DFT results

With PET-MAD-S 1.6 (machine-learned potential), we obtain for ordered PbTe<sub>0.5</sub>Se<sub>0.5</sub> in P4/mmm, no. 123 a PbSe–PbTe mixing energy (Fm-3m endmembers as reference) of 36.66 meV per atom.